First-principles data

hybrid DFT (HSE06) predicts that intermetallic TaNb2 in Cmcm has a calculated band gap of 0.00 eV.
hybrid DFT (HSE06) gives VGeSb in I4mm a bulk modulus of 127 GPa.
hybrid DFT (HSE06) predicts that AgInGa4TeS3Se4 in Cm has a calculated band gap of 1.35 eV.
DFT-PBEsol predicts that IrGe2 in Pnnm has a lowest optical phonon at the zone centre (negative if imaginary) of 56.56 cm⁻¹.
PBEsol+SOC predicts that intermetallic Ta2MoCr in Fm-3m has a calculated band gap of 0.00 eV.
DFT-PBEsol predicts that intermetallic Sc2NiGa3 in P3m1 has a volume of 16.5 Å³/atom.
AM05+SOC gives LaCuTe in P-6m2 (remark: doubtful) a mean Fermi velocity of 3.377 10⁵ m/s.
PET-MAD-S 1.6 (machine-learned potential) gives ordered Zn2Si0.5Ge0.5O4 in F-43m (remark: without LO-TO splitting) a highest zone-center phonon frequency of 795 cm-1.
DFT (r2SCAN) predicts that ordered Al0.5Ga0.5 in P-6m2 has a density of 4.824 g/cm³, a mean distance to the nearest neighbour of 2.842 Å, a lattice constant a of 2.842 Å, a lattice constant c of 4.759 Å and a mean distance from the Al site to its 12 nearest neighbours of 2.866 Å.
DFT-PBEsol gives Ta3Nb3As3Sb2P in C2 (-2.25% biaxial strain in the (001) plane, other dimensions held) (remark: without LO-TO splitting) a highest zone-center phonon frequency of 375 cm-1.
DFT (LDA) gives ZrSi2C3 in Imm2 a mean electron effective mass of 0.33 m_e.
r2SCAN+D3(BJ)-ATM predicts that Cs2ScLuS4 in P-3m1 has a lowest optical phonon at the zone centre (negative if imaginary) of 44.00 cm⁻¹, a mean electronic relative permittivity of 5.059, a long-wavelength refractive index (mean over directions) of 2.249 and a birefringence (extraordinary less ordinary index) of -0.158.